DFT results

crystal; symmetry; system; functional; remark; highest optical phonon frequency at Γ [cm⁻¹]
Ge5Si; P-3m1; -3% (0001) biaxial strain, out-of-plane dimension fixed; r2SCAN; without LO-TO splitting; 427